At the PW6B95-D3(BJ)//ωB97X-D3(BJ) level, gas-phase silyl group transfer between Ga(CH3)3 and SiH2Cl2 producing Ga(SiHCl2)(CH3)2 and CH4 (remark: not checked against measurements) shows an enthalpy change of the reaction at 298 K of -36.0 kJ/mol.
According to RPBE, a native Si interstitial in CoSi2 (cobalt disilicide) (Fm-3m) (remark: the same calculation in r2SCAN missed its lab check on diffusion in compounds; its lowest form is Si on Co's site plus Co interstitial) has an E_mig of 2.59 eV, a diffusion activation energy Q, E_f + Em, stoichiometric composition at 300 °C of 3.85 eV and an Em relative to the lowest metastable minimum on the path of 1.54 eV.
At the r2SCAN+rVV10 level, the etch step *Ti + *NH2 + HF(g) → *Ti-F + NH3(g) (HF turning NH2 into NH3; once the site has reacted with 2 HF) on bare TiN(100) surface (1.16 nm² supercell) (remark: its electronic state is in doubt; the saddle covers only a later part of the step) shows a TS Bader partial charge on the reacting N atom of -1.15 e, a TS Bader partial charge on the reacting F atom of -0.82 e and a TS Bader partial charge on the reacting H atom of 0.39 e.
According to RPBE, Ta_5 cluster on the clean distorted cubic TaN(100) surface (most favorable adsorption geometry found, cluster unreacted with the surface) (remark: the same calculation in r2SCAN+rVV10 missed its lab check; rests on an intact structure that is metastable against reacting with the surface; a soft, vacancy-free slab, unlike the real crystal) has a cluster binding energy per atom vs. separated adatoms on the surface (positive = bound) of 1.64 eV, an energy per atom relative to the bulk metal of 1.51 eV, an energy released per atom on forming the adsorbed cluster from free gas-phase atoms (positive if exothermic) of 5.96 eV and a splitting energy into 3-atom + 2-atom adsorbed clusters of 2.77 eV.
According to rev-vdW-DF2, the band of the symmetric Sn-H stretch of SnH3 bonded to Ge (one mode per cell) at the reacting site after the step SnH4(g) → SnH3* + H* (at the two atoms of one dimer (bare Ge and bare Ge)) on (2×1) Si(001) with H termination everywhere else (2.4 nm² surface cell) (remark: not checked against measurements; the product may have lower forms) has an infrared band strength per cell for out-of-plane polarisation of 41 km/mol.
According to B2GP-PLYP-D3(BJ)//ωB97X-D3(BJ), the electron-induced dipolar dissociation of gaseous SeO2F into O⁻ and SeOF⁺ (remark: not checked against measurements) has a thermodynamic energy threshold E_thr at 0 K of 10.80 eV.
At the harmonic transition-state theory on optB88-vdW//rev-vdW-DF2 level, the reaction AlHF2* → AlHF* + F* on Al-terminated Al3Ti(110) (remark: the same calculation in rev-vdW-DF2 missed its lab check on barriers) shows a 200 °C forward rate constant, log10(k/s⁻¹) of 6.6, a 300 °C forward rate constant, log10(k/s⁻¹) of 7.7, a 400 °C forward rate constant, log10(k/s⁻¹) of 8.5, a log10 kb (s⁻¹ per site, unit coverages) at 300 °C of 11.5 and a common logarithm of the reaction probability per molecule striking the surface from the gas at 300 °C of 0.0.
At the r2SCAN level, an O atom (bonded to 1 In, 2 Ga and 1 Zn; 3.61 Å from the defect) at interstitial H (charge +1; as a hydroxyl; nearest metals Zn at 2.5 Å, In at 2.7 Å, Ga at 3.2 Å, Ga at 3.4 Å and Zn at 3.5 Å) in a-InGaZnO4 at a low density of 5.24 g/cm³ (remark: such values missed their lab check; a learned potential made the glass) shows a ¹⁷O quadrupolar coupling constant C_Q of -3.03 MHz and a quadrupole asymmetry parameter η of 0.07.
At the LDA level, (In + Ta)-doped rutile TiO2 (8-f.u. cell, Ti sites substituted with 2 In and 2 Ta) (lowest arrangement found, stress-free, space group Ima2, the ideal rutile cell's axes a ≤ b, single domain at 0 K and fixed strain) (remark: the same calculation in r2SCAN+rVV10 missed its lab check; undoped rutile TiO2 comes out much too soft) shows a directionally averaged static relative permittivity εr of 91.8, an εs along a of 96.3, a b-axis static k value of 96.3 and a static permittivity εc of 82.9.
At the r2SCAN+rVV10 level, the reaction [C2H3O2]* + Ta(NMe2)5 → NMe2* + [C2H3O2]Ta(NMe2)4* (Ta(NMe2)5 = pentakis(dimethylamido)tantalum) at a full inhibitor layer of acetic acid (bound by AcOH → C2H3O2* + ½ H2; 7.6 per nm²) on Ru (0001), bare (surface cell area 1.57 nm²) (remark: not checked against measurements; a surface atom is drawn up, over an unknown barrier; from a constrained structure, not a true saddle) shows a transition-state energy referenced to the reactants at infinite separation of 6.62 eV and an activation energy Ea referenced to the adsorbed state of 7.24 eV.
According to PBEsol, anatase TiO2:Pb,F (1 Pb replacing Ti, 2 F replacing O, 8-formula-unit cell) (space group P-42m, lowest-energy configuration sampled, fully relaxed at zero pressure, a ≤ b in the parent anatase frame) (remark: the same calculation in r2SCAN+rVV10 missed its lab check) has a soft-mode frequency (E ∥ a) of 66 cm^-1, a soft phonon frequency for polarization along b of 66 cm^-1, a frequency of the soft mode polarized along c of 102 cm^-1, a proportion of the ionic dielectric response along a arising from the soft phonon of 0.12, a soft-mode fraction of the ionic dielectric constant along b of 0.12 and a fraction of the c-axis ionic permittivity due to the soft mode of 0.12.
According to r2SCAN with a full core hole, an O atom (neighbours In at 2.03 Å (which has 4 O), In at 2.14 Å (4 O), In at 2.17 Å (6 O); 2.0 Å from the defect) at an O vacancy (charge +2; the missing O was bonded to 4 In; nearest metals In at 2.2 Å, In at 2.2 Å, In at 2.7 Å, In at 3.4 Å and In at 3.7 Å) in a-In–Ga–Zn–O with cation ratio In:Ga:Zn = 4:1:1 (remark: such values missed their lab check; a learned potential made the glass; includes a lasting rearrangement of the glass) has a shift in the O K-edge absorption threshold with respect to the same atom without the defect of 0.01 eV and an O K-edge XANES centroid shift (same atom, with defect minus without) of -0.28 eV.
At the harmonic transition-state theory on rev-vdW-DF2 level, the dissociation of adsorbed 1,3-cyclohexadiene into adsorbed cyclo[CH2CHCHCHCHCH] and adsorbed H on Co(0001) (chd: 1,3-cyclohexadiene) (remark: this method missed its lab check on barriers) shows a 200 °C forward rate constant, log10(k/s⁻¹) of 12.6, a 300 °C forward rate constant, log10(k/s⁻¹) of 12.7, a 400 °C forward rate constant, log10(k/s⁻¹) of 12.7, a log10 kb (s⁻¹ per site, unit coverages) at 300 °C of 7.2 and a common logarithm of the reaction probability per molecule striking the surface from the gas at 300 °C of 0.0.
At the ωB97X-D3(BJ) level, the gas-phase addition MoOCl4 + HI → Mo(OH)Cl4I shows a Hirshfeld partial charge on Mo in the reaction product of 0.73 e.
At the HSE06 ΔSCF on r2SCAN+rVV10 geometries level, an O atom (bonded to Mo; accepting an H bond from O) of intact adsorbed MoOCl4 on hydroxylated α-Al2O3(0001) slab carrying 15.3 bridging OH groups per square nanometer of surface (θ = 0.73 nm⁻²) (remark: not checked against measurements; a bond of the surface opens; less sure, as electrons probably drifted into a level that the hole pulls down) shows an O 1s binding energy shift relative to O bonded to Mo in gas-phase MoOCl4 of -3.23 eV.
According to harmonic transition-state theory on rev-vdW-DF2, the elementary step CH2C(C)CH2* + * → CH2CC* + CH2* on Al-terminated Al3Ta(110) (remark: this method missed its lab check on barriers) has a 200 °C forward rate constant, log10(k/s⁻¹) of -1.4, a 300 °C forward rate constant, log10(k/s⁻¹) of 1.2, a 400 °C forward rate constant, log10(k/s⁻¹) of 3.0 and a log10 kb (s⁻¹ per site, unit coverages) at 300 °C of 4.7.
At the PBEsol level, the Σ29 (423)[11-2] symmetric tilt grain boundary in bcc Ta (remark: not checked against measurements) shows a work of separation (W_sep) of 4.53 J m-2.
At the DD-RSH-CAM level, a Ni-for-Ga substitution in ordered Ga0.125Al0.875N (Cm) (atomically ordered alloy) shows a d_min(Ni–N), q = +1 of 1.88 Å, a Ni dopant offset from the lattice site at q = +1 of 0.10 Å, a d_min(Ni–N), q = 0 of 1.92 Å, a Ni dopant offset from the lattice site at q = 0 of 0.01 Å, a d_min(Ni–N), q = -1 of 2.02 Å and a Ni dopant offset from the lattice site at q = -1 of 0.03 Å.
At the r2SCAN with HSE06 band edges level, interstitial W in zinc-blende AlP (F-43m) (in the growth that favours it most, with chemical potentials relative to the elements of 0 eV for W) (remark: a lower state may be missing; the defect may not keep this charge in a larger cell; not checked against measurements) shows a defect formation energy ΔHD,q (q = -1, EF = EV) of 6.98 eV.
According to PBEsol + transition-state theory with r2SCAN vibrations, atomic aluminum adsorbed on the Al-terminated (11-1) surface of CuAl in the C2/m structure (lowest-energy (1×1) reconstruction found, cell with β = 125°) (remark: the same calculation in r2SCAN missed its lab check on pure metals' adatoms; another, rearranged cut of this plane is lower; this form of the face wouldn't be stable in equilibrium) has a log10 D of the defect itself, not weighted by its concentration, in cm²/s at 300 °C along [1-10] of -8.1.
According to ωB97M-V//ωB97X-D3(BJ), the gas-phase dissociative electron attachment e⁻ + BEtCl2 → BEtCl + Cl⁻ (remark: not checked against measurements) has a thermodynamic energy threshold E_thr at 0 K of 1.73 eV.
According to scalar-relativistic LDA, the Kr + Ba system (two neutral atoms in free space) (energies in the center-of-mass system, collision at zero impact parameter, lowest state found) (remark: not checked against measurements) has a r_min(E = 1000 eV) of 0.695 Å and a r_min(E = 3000 eV) of 0.4894 Å.
According to r2SCAN, interstitial O next to interstitial O in diamond-cubic Ge (Fd-3m) (at the measured lattice, charge 0, Cs symmetry, local vibrational mode: the 4th highest of 4, shared by the defect's O and O) has a harmonic isotopic frequency shift on replacing ¹⁶O with ¹⁸O at both O sites of the defect of -19.3 cm^-1.
At the PBEsol on r2SCAN+rVV10 geometries level, a vacuum-separated Hf0.5Zr0.5O2 (101) slab containing 6 cation planes and constructed from the tetragonal structure (space group P42/nmc) (indexed on a 3.6 × 3.6 × 5.2 Å cell, Hf and Zr in alternate planes, bare, doped with 1 Sr for Hf and 1 O vacancy per 45 Å² cell, dopants in the second cation layer) (remark: the same calculation in r2SCAN+rVV10 missed its lab check; the doped film is only metastable; the doped film is only metastable with the dopants in the middle) shows a segregation energy from the film's middle (negative if favorable) of -2.003 eV per Sr.
According to r2SCAN ΔSCF on r2SCAN+rVV10 geometries, a surface Mo atom (bonded to O and 10 Mo, and to 2 O of the adsorbate; 1.1 Å below the adsorbate-free surface's top heavy atom; Mo-O 2.10 Å, Mo-Mo 2.64 to 3.19 Å, Mo-adsorbate O 2.13 to 2.34 Å) beside intact adsorbed hexafluoroacetylacetone (enol) on Mo(110)-(2×1) with 0.5 ML of O in threefold hollow sites (θ = 0.89 nm⁻²) (remark: its lab check passed, but had no case like this; at best metastable, as a reacted form is lower) has a Mo 3d5/2 core-electron binding energy (CEBE) from EF on a scale anchored to one measured line of 228.43 eV, a ΔBE(Mo 3d5/2) vs. the substrate peak of 0.53 eV, an initial-state contribution to the Mo 3d5/2 core-level shift relative to the substrate peak of 0.63 eV and a Mo 3d5/2 XPS shift due to final-state effects, measured from the substrate's own peak of -0.10 eV.
At the TASK level, a near-interface H interstitial at Al2O3 on GaN(0001) (depth 0.6 Å in amorphous Al2O3 from interface 1 (Ga-polar (0001) GaN/a-Al2O3), q = +1: bonded to 1 O, q = -1: bonded to 1 Al) (remark: one site in one model; a metastable level in HSE06; its depth differs with its charge; the same calculation in HSE06 missed its lab check) shows a (0/-1) charge transition level above the VBM of GaN of 0.40 eV.
According to rev-vdW-DF2, an interstitial F atom beneath the tetragonal WSi2(112) surface with Si termination (energetically most favourable site 2.15–4.3 Å into the slab, at 1.2 F atoms per square nanometre) (remark: metastable, as a structure with a displaced host atom lies lower) has a frequency ν of the softest of the three localized F modes with the host held fixed of 335 cm^-1, a F vib. freq. (fixed host, 2nd highest of 3 modes) of 367 cm^-1 and a largest of the three fluorine vibration frequencies in the rigid-lattice approximation of 383 cm^-1.
According to a mean-field microkinetic model on optB88-vdW//rev-vdW-DF2 (worse than guessing on published processes), Rh thermal ALD on Rh(111) with RhCl3 as the precursor and H2 as the co-reactant (doses: 10 Pa for 2 s then 100 Pa for 10 s, with 5 s purges) (remark: this model missed its lab check; self-limited growth) has a net growth per cycle (GPC) of Rh at 100 °C of 0.90 atoms/nm² and a net growth per cycle (GPC) of Rh at 200 °C of 3.5 atoms/nm².
According to transition-state theory on RPBE with r2SCAN+rVV10's prefactor, an Cu monomer at an A step, the kind with square microfacets, on Cu(111) (remark: the same calculation in r2SCAN+rVV10 missed its lab check on barriers; the prefactor is assumed, and may be tenfold off) has an interlayer mass-transport rate per path, exchange mechanism, downward, at 25 °C of 300000 s⁻¹, an interlayer mass-transport rate per path, exchange mechanism, downward, at 100 °C of 7.1e+06 s⁻¹, an interlayer mass-transport rate per path, exchange mechanism, downward, at 250 °C of 2.6e+08 s⁻¹ and an interlayer mass-transport rate per path, exchange mechanism, downward, at 400 °C of 1.9e+09 s⁻¹.
At the harmonic transition-state theory on optB88-vdW//rev-vdW-DF2 level, bond cleavage in MoO(NH2)(OH)* yielding MoO2(NH2)* and H* on the Mo/N-terminated (001) facet of β-phase Mo2N (remark: the same calculation in rev-vdW-DF2 missed its lab check on barriers) shows a 200 °C forward rate constant, log10(k/s⁻¹) of 4.1, a 300 °C forward rate constant, log10(k/s⁻¹) of 5.6, a 400 °C forward rate constant, log10(k/s⁻¹) of 6.7 and a log10 kb (s⁻¹ per site, unit coverages) at 300 °C of -1.2.
According to r2SCAN on r2SCAN+rVV10 geometries, a C atom (in C5H11O2; bonded to 4 C) of reacted tBuCOOH (turned into C5H11O2 (with H from the slab, on Si)) on Si0.5Ge0.5(100)(2×1) surface with one hydrogen atom bonded to each end of every dimer (θ = 0.82 nm⁻²) (remark: one random arrangement of the alloy; other products may be lower) has a ground-state QTAIM charge of C of 0.09 e, a Bader charge on core-ionised C, counting the hole's positive charge of -0.99 e and a Bader electron gain ΔN of the adsorbate in response to core ionization (overestimates the transferred charge) of 0.11.
At the r2SCAN + T-matrix and Boltzmann transport level, a Li-for-C substitution in 4H-silicon carbide (4H crystal with 1E20 cm-3 defects of charge -1, Li shifted off the k-type C site as in a vacancy-interstitial complex, carrier-phonon scattering omitted, orientation-averaged) (remark: this method missed its lab check on dopants that give free carriers; the defect's scattering is probably a little low) shows a lattice thermal conductivity at room temperature with defect scattering from force-constant changes only of 198 W m⁻¹ K⁻¹.